gas-phase dissociative electron attachment e⁻ + NEtMe2 → CH3N(CH2)CH2CH3 + H⁻, parent molecule: ethyldimethylamine | PBE0-D3(BJ)//ωB97X-D3(BJ) (remark: not checked against measurements) | thermodynamic energy threshold E_thr at 0 K: 3.14 eV
gas-phase electron-impact dissociative ionization InCl(OH2) + e⁻ → H2O⁺ + InCl + 2e⁻ | ωB97M-V//ωB97X-D3(BJ) (remark: not checked against measurements) | thermodynamic energy threshold E_thr at 0 K: 12.84 eV
gas-phase dissociative ionization e⁻ + Nb(NtBu)F2 → Nb(NtBu)F + F⁺ + 2 e⁻ | B2GP-PLYP-D3(BJ)//ωB97X-D3(BJ) (remark: not checked against measurements) | thermodynamic energy threshold E_thr at 0 K: 23.81 eV
gas-phase dissociative ionization e⁻ + ZnMe(NMe2) → Zn(NMe2) + CH3⁺ + 2 e⁻ | CCSD(T)//ωB97X-D3(BJ) (remark: not checked against measurements) | thermodynamic energy threshold E_thr at 0 K: 13.14 eV
gas-phase dissociative ionization e⁻ + BCl2(OSiMe3) → BCl(OSiMe3) + Cl⁺ + 2 e⁻ | ωB97M-V//ωB97X-D3(BJ) (remark: not checked against measurements) | thermodynamic energy threshold E_thr at 0 K: 18.23 eV
gas-phase dissociative ionization e⁻ + ZnCl(dmp) → Zn(dmp) + Cl⁺ + 2 e⁻, dmp: 3-dimethylaminopropyl | PBE0-D3(BJ)//ωB97X-D3(BJ) (remark: not checked against measurements) | thermodynamic energy threshold E_thr at 0 K: 17.83 eV
gas-phase dissociative ionization e⁻ + Mg(SMe)2 → Mg(SMe)⁺ + SMe + 2 e⁻ | ωB97M-V//ωB97X-D3(BJ) (remark: not checked against measurements) | thermodynamic energy threshold E_thr at 0 K: 10.21 eV
the gas-phase dissociative electron attachment e⁻ + NbBr4 → NbBr3 + Br⁻ | r2SCAN-D4//ωB97X-D3(BJ) (remark: not checked against measurements) | thermodynamic energy threshold E_thr at 0 K: 0.32 eV